Calculated properties

| compound | case | theory | remark | result |
|---|---|---|---|---|
| Ni-terminated δ-Ni2Si(100) with Sb substituted for one Ni atom 3.8 Å below the surface | c > a > b cell setting | rev-vdW-DF2 | a host atom moved far off its site; metastable, as a structure with a displaced host atom lies lower | height of the antimony atom over the uppermost atoms of the pristine surface -3.58 Å; Sb displacement from the ideal lattice site 0.36 Å; r(Sb–nearest Ni) 2.50 Å; r(Sb–nearest Si) 2.75 Å; partial charge on Sb from Bader analysis 0.32 e; maximum displacement of the host atoms 1.41 Å |
| HN(CH3)2* on Si-terminated NbSi2(10-12) | - | optB88-vdW//rev-vdW-DF2 | the same calculation in rev-vdW-DF2 missed its lab check | adsorption energy E_ads (negative = bound) -1.19 eV; ΔEf (vs. CH4(g), NH3(g), H2(g)) 0.69 eV |
| the gas-phase dissociative electron attachment e⁻ + PMe2(SMe) → PMe(SMe)⁻ + CH3 | - | CCSD(T)//ωB97X-D3(BJ) | not checked against measurements | 0 K thermochemical threshold energy 1.75 eV |
| single Cu adatom on Au(1 ML, pseudomorphic)/Ru(0001) | - | transition-state theory on RPBE with r2SCAN+rVV10's prefactor | not checked against measurements; the added element's arrangement is assumed; only a scale, as the barrier is under 3 kT | Γ_hop per path in the easiest direction at 25 °C 3.4e+11 s⁻¹; Γ_hop per path in the easiest direction at 100 °C 4.9e+11 s⁻¹; Γ_hop per path in the easiest direction at 250 °C 7.4e+11 s⁻¹; Γ_hop per path in the easiest direction at 400 °C 9.4e+11 s⁻¹ |
| a Ge dangling bond (backed by three Ge) near the interface of GeO2 on Ge(001) | 1.5 Å into the Ge from interface 2, total charge 0, reaction: Ge-H → bare Ge + H in a nearby bond | RPBE + transition-state theory with a kT/h prefactor | one path at one site in one model; may include a change elsewhere in the stack; more than one step, with one saddle converged; the products have a lower arrangement; not checked against measurements | base-10 logarithm of the reverse rate constant (s⁻¹) including zero-point energy at 125 °C 7.3; base-10 logarithm of the reverse rate constant (s⁻¹) including zero-point energy at 400 °C 9.9 |
| EtSH adsorbed on β-Si3N4(0001) with 6.0 OH and 6.0 NH per nm² | coverage 0.67 per nm², intact | r2SCAN+rVV10 | the surface is metastable, as it has a lower form | E_def(surface) 0.10 eV; energy cost of distorting the adsorbate from its free geometry to its adsorbed geometry 0.00 eV; interaction energy between the deformed adsorbate and the deformed surface -0.64 eV; non-local van der Waals contribution to the adsorption energy -0.26 eV |
| isolated slab with 3 metal-atom layers built from bulk P42/nmc HfO2 in the (110) orientation | orientation given in the axes of a 3.6 × 3.6 × 5.2 Å cell, both faces clean | r2SCAN+rVV10 | not checked against measurements; the film left that phase as it relaxed, and what it became depends on the search | average Bader charge per cation in cation layer 1 from each surface, both sides averaged 2.58 e; average Bader charge per cation in cation layer 2 from each surface, both sides averaged 2.63 e |
| gaseous MoO(OH)⁻ | triplet, anion of: hydroxooxomolybdenum | r2SCAN-D4//ωB97X-D3(BJ) | the singlet is spin-contaminated, so the true gap is probably about twice this | electronic energy difference (singlet minus triplet) 0.12 eV |